Computed values

LAK on r2SCAN geometries run on amorphous InGaZnO4, Zn atom (neighbours O at 1.94, 1.95, 1.97 and 2.05 Å; nearest metal Ga at 3.07 Å; 2.74 Å from the defect) at interstitial H (charge 0; as H on metal; nearest metals Zn at 1.8 Å, Zn at 2.7 Å, Ga at 3.0 Å, Ga at 3.3 Å and Ga at 3.3 Å) (remark: a learned potential made the glass; the isotropic part lacks core polarization; this form is never the stable one in HSE06) finished: isotropic ⁶⁷Zn hyperfine coupling constant = -5.9 MHz, principal ⁶⁷Zn HFCC (smallest in magnitude) = -5.5 MHz, principal value of A(⁶⁷Zn) with the second-largest magnitude = -6.0 MHz, ⁶⁷Zn hyperfine coupling Azz (largest-magnitude principal value) = -6.3 MHz
r²SCAN run on amorphous Ga-Zn oxide (Ga:Zn = 1:1), Zn atom (neighbours O at 1.93, 1.98, 1.99 and 2.04 Å; nearest metal Zn at 3.17 Å; 2.86 Å from the defect) at interstitial H (charge 0; as H on metal; nearest metals Zn at 1.7 Å, Zn at 2.4 Å, Ga at 2.6 Å, Zn at 2.9 Å and Ga at 3.0 Å) (remark: a learned potential made the glass; the isotropic part lacks core polarization; this form is never the stable one in HSE06) finished: isotropic ⁶⁷Zn hyperfine coupling constant = -4.0 MHz, principal ⁶⁷Zn HFCC (smallest in magnitude) = -3.8 MHz, principal value of A(⁶⁷Zn) with the second-largest magnitude = -4.1 MHz, ⁶⁷Zn hyperfine coupling Azz (largest-magnitude principal value) = -4.1 MHz
LAK on r2SCAN geometries run on amorphous gallium zinc oxide with an atomic Ga:Zn ratio of 1:5, Zn atom (neighbours O at 1.99, 2.06, 2.13 and 2.19 Å; H at 1.79 Å; nearest metal Zn at 2.86 Å; 1.79 Å from the defect) at interstitial H (charge 0; as H on metal; nearest metals Zn at 1.7 Å, Zn at 1.8 Å, Zn at 2.4 Å, Zn at 2.7 Å and Zn at 3.4 Å) (remark: a learned potential made the glass; the structure isn't a minimum in HSE06; the isotropic part lacks core polarization; this form is never the stable one in HSE06) finished: isotropic ⁶⁷Zn hyperfine coupling constant = -5.3 MHz, principal ⁶⁷Zn HFCC (smallest in magnitude) = 5.4 MHz, principal value of A(⁶⁷Zn) with the second-largest magnitude = -8.1 MHz, ⁶⁷Zn hyperfine coupling Azz (largest-magnitude principal value) = -13.1 MHz